Simulation summary

MACE-MPA-0 (machine-learned potential) run on Nb₄B₂SnTe (P6̄m2), -1.2% uniaxial strain along [11-20] finished: lowest ω_opt(Γ) (< 0 if imaginary) = 74.30 cm-1
hybrid DFT (HSE06) run on BaHgAsH (P4/nmm), -1% biaxial strain in the (001) plane (remark: doubtful: it relaxed to a cell whose proportions differ from the given one's by over 8%) finished: lowest ω_opt(Γ) (< 0 if imaginary) = -29.75 cm-1
DFT-PBEsol run on ScCuS₂ (R3m) finished: lowest ω_opt(Γ) (< 0 if imaginary) = 84.70 cm-1, ε∞ (isotropic average) = 10.96, mean κ_lat (T = 300 K) = 3.187 W/m·K, in-plane (⊥ c) lattice thermal conductivity at 300 K = 3.586 W/m·K, lattice contribution to the c-axis thermal conductivity at 300 K = 2.389 W/m·K, average κL at 300 K (isotopically pure) = 3.196 W/m·K
hybrid DFT (HSE06) run on cubic ZrN, +6.75% shear strain between [001] and [110] finished: lowest ω_opt(Γ) (< 0 if imaginary) = 500.6 cm-1
hybrid DFT (HSE06) run on GdNbO₄ (P2/c) finished: lowest ω_opt(Γ) (< 0 if imaginary) = 112.9 cm-1
SevenNet-l3i5 (machine-learned potential) run on TlSbF4 (C2) (remark: doubtful: it relaxed to a cell whose proportions differ from the given one's by over 8%) finished: lowest ω_opt(Γ) (< 0 if imaginary) = 39.35 cm-1
DFT (r2SCAN) run on ZnCd3SSe2Te (Cm), +3% uniaxial strain along [010] finished: lowest ω_opt(Γ) (< 0 if imaginary) = 34.17 cm-1
PET-OMat-S (machine-learned potential) run on Mg2Sc2Pt4B (I4/mmm) finished: lowest ω_opt(Γ) (< 0 if imaginary) = -37.79 cm-1
DFT-PBEsol run on CuO (P4₂/mmc) finished: lowest ω_opt(Γ) (< 0 if imaginary) = 175.6 cm-1, phonon-induced electrical resistivity parallel to the basal plane at 300 K = 42.82 μΩ-cm, phonon-limited resistivity along the c axis at 300 K = 22.29 μΩ-cm, electron-phonon coupling strength λ = 0.422, mean free path of electrons at 300 K = 3.801 nm
DFT (r2SCAN) run on Mg₅S₃SeTe (R3m) finished: lowest ω_opt(Γ) (< 0 if imaginary) = 33.25 cm-1
DFT-PBEsol run on SrRhNi (Imma) finished: lowest ω_opt(Γ) (< 0 if imaginary) = 96.36 cm-1
DFT (r2SCAN) run on CuGaSeTe (I2₁2₁2₁), +2.4% biaxial strain in the (100) plane finished: lowest ω_opt(Γ) (< 0 if imaginary) = 61.71 cm-1
DFT (r2SCAN) run on Cu₂GeS₃ (Imm2) finished: lowest ω_opt(Γ) (< 0 if imaginary) = 68.53 cm-1, mean κ_lat (T = 300 K) = 6.520 W/m·K, average κL at 300 K (isotopically pure) = 6.576 W/m·K; vs measured: Cu2GeS3 (high-temperature modification, F-43m): thermal conductivity 1.2 W/(m K) (sample with excess chalcogen)
DFT-PBEsol run on Sr₂Se₃ (I4₁md) finished: lowest ω_opt(Γ) (< 0 if imaginary) = 18.18 cm-1
MACE-MPA-0 (machine-learned potential) run on LiCa₂AsO (P4/mmm) finished: lowest ω_opt(Γ) (< 0 if imaginary) = 81.50 cm-1
r2SCAN+D3(BJ) run on Zr₃Se₄Te₂ (P3m1) finished: lowest ω_opt(Γ) (< 0 if imaginary) = 20.17 cm-1
PET-OMAD-S (machine-learned potential) run on MgLu₃O (Pm3̄m), +3% biaxial strain in the (111) plane finished: lowest ω_opt(Γ) (< 0 if imaginary) = 86.93 cm-1
hybrid DFT (HSE06) run on TaNiCuAl (F4̄3m) finished: lowest ω_opt(Γ) (< 0 if imaginary) = 147.4 cm-1
PET-OMAD-S (machine-learned potential) run on CuPd₂In (Fm3̄m) finished: lowest ω_opt(Γ) (< 0 if imaginary) = 129.1 cm-1
DFT-PBEsol run on Mg₂CdZnSe₄ (Amm2) finished: lowest ω_opt(Γ) (< 0 if imaginary) = 36.40 cm-1, ε∞ (isotropic average) = 5.997, direction-averaged n(0) = 2.449
DFT (r2SCAN) run on LaTaO₄ (C2/m) finished: lowest ω_opt(Γ) (< 0 if imaginary) = -32.75 cm-1
DFT (r2SCAN) run on SbAsN₆ (R3), +0.5% uniaxial strain along [11-20] finished: lowest ω_opt(Γ) (< 0 if imaginary) = 130.6 cm-1
DFT-PBEsol run on Ge₇Si (Cm), +6.75% shear strain between [100] and [010] finished: lowest ω_opt(Γ) (< 0 if imaginary) = 57.81 cm-1
WC run on CaRu₂Sb₂ (I4/mmm) finished: lowest ω_opt(Γ) (< 0 if imaginary) = 92.12 cm-1